DFT results

formula  functional  dTS(C–C) of the breaking bond [Å]  absolute value of the transition-state imaginary frequency, frozen slab [cm⁻¹]  Q_ads^TS (Bader, net) [e]  ΔE_ZPE‡ for the forward reaction [eV]
surface reaction cyclo[C(O)CHCHCHCHCH](a) → CHCHCHCHCHCO(a) on the Rh(100) facet  rev-vdW-DF2  1.97  281  -0.40  -0.05